When the Σ77 (8-23)[11-2] symmetric tilt grain boundary in fcc Cu is calculated with PBEsol + Landauer transport (remark: the same calculation in r2SCAN missed its lab check), the RA is 0.142 fΩ m², the mean electron reflection probability is 14.0 % and the G/A (Landauer) is 0.9811 ×10¹⁵ S/m². We ran r²SCAN-D4//ωB97X-D3(BJ) on the gas-phase dissociative ionization e⁻ + AlH2(nBu) → AlH2 + nBu⁺ (rearranged) + 2 e⁻ (remark: not checked against measurements) and found that its thermodynamic energy threshold E_thr at 0 K is 10.14 eV.